{"compound": "cubic Ta(311)", "space_group": "Im-3m", "system": "d_slab = 6.4 Å", "method": "DFT (LDA)", "remark": "doubtful: it includes the strain energy of another functional's geometry", "surface energy [J/m2]": 3.09, "measured": "Ta (Im-3m): mean surface energy = 2.5 J/m² (solid at melting point)"}
{"compound": "Y3NiCu2Al3", "space_group": "P-62m", "system": "(10-10) surface, 18.0 Å film", "method": "DFT (r2SCAN)", "surface energy [J/m2]": 1.49}